Simulation summary

Q: What does PBEsol ΔSCF on r2SCAN+rVV10 geometries give for a C atom (in C9H17HfN2O3; bonded to H, 2 C and Hf; one of 5 alike) of the adsorbed product of the step O-Hf(C5H5)(NMe2)2* + O3 → O-Hf(C5H5)(NMe2)(NMeCH2-OOOH)* (earlier: HfCp(NMe2)3 binds at O-H and loses NMe2 as HNMe2) on hydroxylated (1̄11) surface of monoclinic HfO₂ with 2.3 terminal and 2.3 bridging OH groups per nm² (surface coverage 0.76 nm⁻²) (remark: not checked against measurements; the product may have lower forms)?
A: The core-level C 1s binding-energy shift (relative to C bonded to H, 2 C and Hf in gaseous HfCp(NMe2)3) is -0.26 eV.

Q: What does PBEsol ΔSCF on r2SCAN+rVV10 geometries give for a C atom (bonded to 3 H and C; 2.2 Å above the adsorbate-free surface's top heavy atom) of intact adsorbed iPrOH on dehydrated amorphous SiO₂ with strained, exposed Si sites and 1.4 free OH/nm² (surface coverage 0.69 nm⁻²) (remark: not checked against measurements; one small patch, and a learned potential made the glass; the surface is metastable, as it has a lower form; at best metastable, as a reacted form is lower)?
A: The core-level C 1s binding-energy shift (relative to C bonded to 3 H and C in gaseous iPrOH, a mean over 2 such atoms) is 1.25 eV.

Q: What does PBEsol ΔSCF on r2SCAN+rVV10 geometries give for a C atom (in C12H10Co2O6; bonded to H, C and 2 Co) of reacted dicobalt hexacarbonyl tert-butylacetylene (rearranged) on clean m-ZrO₂(1̄11) (surface coverage 0.75 nm⁻²) (remark: not checked against measurements; other products may be lower)?
A: The core-level C 1s binding-energy shift (relative to C bonded to H, C and 2 Co in gaseous CCTBA) is -0.29 eV.

Task: estimate the HSE06 ΔSCF on r2SCAN+rVV10 geometries result for a C atom (in C5H13O2Si; bonded to 3 H and O; 2.1 Å above the adsorbate-free surface's top heavy atom) of the adsorbed product of the step N-H* + Si(nPr)(OMe)3 → N-Si(nPr)(OMe)2* + MeOH on (0001) face of beta-Si₃N₄ bearing 6.0 NH₂ and 6.0 NH species per square nanometre (surface coverage 0.67 nm⁻²) (remark: not checked against measurements; the product may have lower forms).
Answer: core-level C 1s binding-energy shift (relative to C bonded to 3 H and O in gaseous Si(nPr)(OMe)3, a mean over 3 such atoms) -1.54 eV

Q: What does HSE06 ΔSCF on r2SCAN+rVV10 geometries give for a C atom (in C6H18N3V; bonded to 3 H and N; one of 6 alike) of the adsorbed product of the step Si-H* + V(NMe2)4 → Si-V(NMe2)3* + HNMe2 on (2×1)-reconstructed Si(100) surface with each dimer atom capped by one H (surface coverage 0.85 nm⁻²) (remark: not checked against measurements; the product may have lower forms)?
A: The core-level C 1s binding-energy shift (relative to C bonded to 4 H in gaseous CH4) is -0.24 eV.

Task: estimate the HSE06 ΔSCF on r2SCAN+rVV10 geometries result for a C atom (bonded to 3 H and C; C-C 1.48 Å) of intact adsorbed acetylacetone (enol) on AlN(0001) surface with three F atoms per four surface Al atoms (surface coverage 1.00 nm⁻²) (remark: not checked against measurements; the slab has an unscreened polarization field; a bond of the surface opens).
Answer: core-level C 1s binding-energy shift (relative to C bonded to 3 H and C in gaseous Hacac, 1.49 Å from its heavy neighbour) 0.06 eV

Q: What does RPBE ΔSCF on r2SCAN+rVV10 geometries give for a C atom (bonded to 2 H and 2 C; one of 2 alike) of intact adsorbed Ru(EtCp)2 on bare Cu(100) (coverage 0.99 per nm²) (remark: not checked against measurements; partly dissociated, with a bond stretched by over 18%)?
A: The core-level C 1s binding-energy shift (relative to C bonded to 2 H and 2 C in gaseous Ru(EtCp)2, after adding the adsorbate-free surface's work function) is -0.86 eV.

Q: What does CCSD(T) with a fixed core hole on r2SCAN+rVV10 geometries give for a C atom (bonded to 3 H and Si; one of 4 alike) of gaseous tetramethylsilane (SiMe4) (free molecule)?
A: The core-level C 1s binding-energy shift (relative to C bonded to 4 H in gaseous CH4) is -1.09 eV.

Task: estimate the HSE06 ΔSCF on r2SCAN+rVV10 geometries result for a C atom (in C2H6In; bonded to 3 H and In; C-In 2.15 Å) of reacted InMe3 (split into C2H6In (on F and O) and CH3 (on Zn)) on fluorinated hexagonal (wurtzite) ZnO(101̄0) with a surface F density of 11.9 nm⁻² (surface coverage 0.75 nm⁻²) (remark: not checked against measurements; the surface is metastable, as it has a lower form; other products may be lower).
Answer: core-level C 1s binding-energy shift (relative to C bonded to 3 H and In in gaseous InMe3) 0.87 eV

Task: estimate the HSE06 ΔSCF on r2SCAN+rVV10 geometries result for a C atom (bonded to 3 H and O) of intact adsorbed MeOH on hydroxyl-terminated hexagonal La₂O₃(0001) with a surface OH density of 10.0 nm⁻² (surface coverage 0.83 nm⁻²) (remark: not checked against measurements; one of several forms of this termination; the surface is metastable, as it has a lower form; a bond of the surface opens; a little less sure, as it converged slowly).
Answer: core-level C 1s binding-energy shift (relative to C bonded to 3 H and O in gaseous MeOH) -1.97 eV

Task: estimate the r2SCAN ΔSCF on r2SCAN+rVV10 geometries result for a C atom (bonded to H and 2 C; one of 4 alike) of intact adsorbed benzotriazole on (110) surface of molybdenum with a 2×1 superstructure of oxygen in threefold hollows at half-monolayer coverage (surface coverage 0.89 nm⁻²) (remark: not checked against measurements).
Answer: core-level C 1s binding-energy shift (relative to C bonded to H and 2 C in gaseous benzotriazole, a mean over 4 such atoms, after adding the adsorbate-free surface's work function) -1.27 eV, initial-state part of the C 1s shift (relative to C bonded to H and 2 C in gaseous benzotriazole, a mean over 4 such atoms, after adding the adsorbate-free surface's work function) 1.25 eV and final-state (screening) part of the C 1s shift (relative to C bonded to H and 2 C in gaseous benzotriazole, a mean over 4 such atoms, after adding the adsorbate-free surface's work function) -2.52 eV

Task: estimate the r2SCAN ΔSCF on r2SCAN+rVV10 geometries result for a C atom (bonded to 2 C and F; one of 2 alike) of intact adsorbed hexafluorobutadiene on pristine anatase TiO₂(101) (surface coverage 0.86 nm⁻²) (remark: not checked against measurements; at best metastable, as a reacted form is lower).
Answer: core-level C 1s binding-energy shift (relative to C bonded to 2 C and F in gaseous C4F6) -0.65 eV, initial-state part of the C 1s shift (relative to C bonded to 2 C and F in gaseous C4F6) 0.60 eV and final-state (screening) part of the C 1s shift (relative to C bonded to 2 C and F in gaseous C4F6) -1.25 eV